Computed values

Zr3Si3N8 [C2] was studied in PBEsol, where its hole mass (harmonic mean over directions) equals 1.387 m_e.

Within PBEsol, Hf4Sn2SiGeO16 [P-4m2] is found to have a hole mass (harmonic mean over directions) of 1.470 m_e.

An atomically thin sheet of aluminium chloride (AlCl3) [C2/m, monoclinic] (layer number N = 1) was studied in PBE+D3(BJ) (remark: doubtful), where its hole mass (harmonic mean over directions) equals 1.970 m_e.

Within PBEsol, ordered Mg0.25Cd0.5Zn0.25Te0.75S0.25 [P1, triclinic] is found to have a hole mass (harmonic mean over directions) of 0.240 m_e and an energy of mixing from MgCd2ZnTe4 and MgCd2ZnS4 in the I-4 structure of 18.14 meV/atom.

Within PBEsol, Li2AlGaTe4 [I-4] is found to have a hole mass (harmonic mean over directions) of 0.378 m_e, a shear modulus (Hill average) of 12.34 GPa, a Young's modulus (Hill average) of 32.52 GPa, a highest zone-centre vibration of the computed cell of 323.7 cm⁻¹, an energy of mixing from LiGaTe2 and LiAlTe2 in the I-42d structure of 0.737 meV/atom and a Poisson's ratio (Hill average) of 0.318.

Within PBE, ordered Mg0.5Cd0.5TiO3 [R3, rhombohedral] is found to have a hole mass (harmonic mean over directions) of 2.042 m_e.

Within PBEsol, ordered Na0.5Li0.5H [P4/mmm, tetragonal] is found to have a hole mass (harmonic mean over directions) of 0.666 m_e, a highest zone-centre vibration of the computed cell of 1012 cm⁻¹ and an energy of mixing from NaH and LiH in the Fm-3m structure of 60.70 meV/atom.

Within PBE+D3, SnSi2C3 [Cmc21, orthorhombic] is found to have a hole mass (harmonic mean over directions) of 0.628 m_e.

Within r²SCAN, ordered In0.6Ga0.4As [Imm2, orthorhombic] (remark: doubtful: the gap is so narrow that the bands may be inverted) is found to have a hole mass (harmonic mean over directions) of 0.054 m_e.

TaNbV2O10 [Pm] was studied in PBEsol, where its hole mass (harmonic mean over directions) equals 2.889 m_e.

ordered In0.5Ga0.5S [P63mc, hexagonal] was studied in LDA, where its hole mass (harmonic mean over directions) equals 0.298 m_e.

ordered Zn0.5Cd0.5In2O4 [F-43m, cubic] was studied in mBJ (remark: doubtful), where its hole mass (harmonic mean over directions) equals 3.220 m_e.